First-principles data

Ti₃VC₄ (titanium vanadium carbide) in Cmmm, No. 65 / DFT (r2SCAN) / plasma energy (a): 4.5 eV / plasma energy (b): 4.9 eV / plasma energy (c): 4.5 eV
Al₂CS in I4̄2d, No. 122, p-type carriers / r2SCAN with spin–orbit coupling / Seebeck coefficient at 300 K (doping 1e+18 per cm³): 630 μV/K / Seebeck coefficient at 300 K (doping 1e+19 per cm³): 432 μV/K / Seebeck coefficient at 300 K (doping 1e+20 per cm³): 242 μV/K / Seebeck coefficient at 300 K (doping 1e+21 per cm³): 101 μV/K